{"compound": "gallium arsenide", "system": "H–Ga complex (H_i–Ga_As), spin state with total moment 1 μB for defect charge 0 and 0 μB for defect charge -1", "method": "r2SCAN", "remark": "from an extrapolated curve; such barriers missed their lab check, and real ones can be far lower", "Marcus capture barrier (electron capture at charge 0) [eV]": 0.41, "classical capture barrier from the configuration-coordinate curves (hole capture at charge -1) [eV]": 0.07, "Marcus capture barrier (hole capture at charge -1) [eV]": 0.03}
{"compound": "monoclinic HfO2", "space_group": "P21/c", "system": "C on O's site next to a vacancy of O, on the O site with 4 Hf neighbours at a mean 2.20 Å and the O site with 3 Hf neighbours at a mean 2.08 Å, net spin 0 μB at charge +2 and 1 μB at charge +1, in a metastable form at charge +1", "method": "HSE06", "remark": "it has rearranged away from the named sites; one charge is never the lowest (negative U); one vibration describes it poorly; the host also self-traps holes; such barriers missed their lab check, and real ones can be far lower", "Marcus capture barrier (hole capture at charge +1) [eV]": 2.04}
{"compound": "zinc-blende silicon carbide", "system": "substitutional Mo impurity at the Si site (MoSi), spin state with total moment 0 μB for defect charge +2 and 1 μB for defect charge +1", "method": "HISS", "remark": "such barriers missed their lab check, and real ones can be far lower", "Marcus capture barrier (electron capture at charge +2) [eV]": 1.95, "classical capture barrier from the configuration-coordinate curves (hole capture at charge +1) [eV]": 0.06, "Marcus capture barrier (hole capture at charge +1) [eV]": 0.06}
{"compound": "ordered Hf0.5Zr0.5O2", "space_group": "Pc, no. 7", "system": "N in an interstitial position (N_i), net spin moment: 1 μB for charge +2, 0 μB for charge +1, metastable defect configuration for charge +1", "method": "r2SCAN", "remark": "from an extrapolated curve; such barriers missed their lab check, and real ones can be far lower", "Marcus capture barrier (electron capture at charge +2) [eV]": 0.88}